Simulation summary

TlGaSSe, sheet / r2SCAN+rVV10 (remark: doubtful) / electron affinity (EA): 4.75 eV